Simulation summary

Al2 As2 Ga5 Sb5 (space group P1), P_Sb defect (site 1 of 5), substituted fraction x = 1/10 by GW (G₀W₀@r²SCAN) => calculated widest gap near the Fermi level 0.977 eV, calculated gap between filled and empty levels 0.977 eV
SrCuZnGe2 (space group P4/nmm), (100) surface, 4.3 Å film by GGA-PBEsol => calculated band gap 0.00 eV